{"compound": "FeTiO3", "space_group": "P-1", "system": "gap: own, wavelength: 589, thickness: 500", "method": "r2SCAN+U with independent particles and r2SCAN+U's gap, at long wavelengths", "static refractive index in the independent-particle approximation": 2.393, "long-wavelength birefringence in the independent-particle approximation": 0.152, "experiment": "FeTiO3 (ilmenite, R-3): refractive index = 2.7 (at 589 nm, in the basal plane)"}
{"compound": "tetragonal CaTiO3", "system": "gap: HSE06, wavelength: 589, thickness: 500", "method": "r2SCAN with independent particles and HSE06's gap, at long wavelengths", "static refractive index in the independent-particle approximation": 2.23, "long-wavelength birefringence in the independent-particle approximation": 0.005, "experiment": "CaTiO3 (perovskite, Pnma): refractive index = 2.34 (natural mineral); CaTiO3 (perovskite, orthorhombic, Pnma): size of the birefringence = 0.002 (single crystal, at 589 nm)"}